Crystal  Case  Method  Ni–N(ring) bond length [Å]  Length of the Ni–O(H) bond [Å]  Minimum Ni–O(H2O) bond distance [Å]  Longest Ni–OH2 bond length [Å]
[Ni(C3H4N2)2(OH)(H2O)3]⁺ in aqueous solution  octahedral, triplet, ligand bound by 2 ring N, protonated at ring N ×2; ligand, in any protonation state: pyrazole  B3LYP-D4/C-PCM with no outer waters  2.065  2.043  2.148  2.156